Computed values

Cs2PdBr4 (P4/mmm) was studied in optB86b-vdW, where its magnetic moment per atom equals 0.00 Bohr magnetons per atom.
Within DFT (r2SCAN), OsO2(OH)2 (P2_1/c) is found to have a magnetic moment per atom of 0.00 Bohr magnetons per atom.
Within DFT (r2SCAN), CeFe8Si4 (I4/mmm) is found to have a magnetic moment per atom of 1.41 Bohr magnetons per atom.
Within r2SCAN+rVV10, PbSnS2 (Pmn2_1) is found to have a magnetic moment per atom of 0.00 Bohr magnetons per atom.